otherwise clean Si(001)-2×1, reaction AsH2* → AsH* + H* (decomposition of an adsorbed fragment; the group's H moves to a surface Si atom that is two bonds from its site, and its As atom bonds to a surface Si atom that is two bonds from its site) at the two atoms of one dimer (Si-AsH2 and Si-H), 2.36 nm² cell | transition-state theory on HSE06-D3(BJ)//r2SCAN+rVV10 (remark: r2SCAN+rVV10 missed its lab check on barriers; a bare dimer is flat rather than buckled in some state; a spin crossing wasn't calculated) | log10 of k in 1/s for the activated step at a temperature of 400 °C: 7.0 | log10 of k in 1/s for the activated step at a temperature of 600 °C: 8.4 | log10 of k in 1/s for the activated step at a temperature of 800 °C: 9.2 | log10 of k in 1/s for the activated step at a temperature of 1000 °C: 9.8
otherwise H-covered Si(001)-2×1, with its top layer of Ge, reaction GeH2* → Ge* + H2(g) (elimination from an adsorbed fragment; the group's H leaves with one of its own H atoms) bridging neighbouring atoms of two dimers in one row (Ge and Ge), 2.36 nm² cell | transition-state theory on HSE06-D3(BJ)//r2SCAN+rVV10 (remark: not checked against measurements; a lower path may exist) | log10 of k in 1/s for the activated step at a temperature of 400 °C: 1.7 | log10 of k in 1/s for the activated step at a temperature of 600 °C: 4.5 | log10 of k in 1/s for the activated step at a temperature of 800 °C: 6.3 | log10 of k in 1/s for the activated step at a temperature of 1000 °C: 7.5
α-cristobalite SiO2(101) with 4.9 single silanols per nm², etch step (*CH2)(*O)2SiF + HF(g) + H2O(g) → (*O)2SiF2 + *CH3 + H2O(g) (HF breaking the Si-C back bond, with H2O as the proton's relay; CH2 in place of one of the site's O neighbours), 1.63 nm² cell | transition-state theory on ωB97M-V//r2SCAN+rVV10 with a CCSD(T) cluster correction (remark: r2SCAN+rVV10 missed its lab check on barriers) | lg(k/s⁻¹) at 25 °C, reactant already adsorbed: -28.6 | lg(k/s⁻¹) at 250 °C, reactant already adsorbed: -11.4 | lg(k/s⁻¹) at 600 °C, reactant already adsorbed: -2.2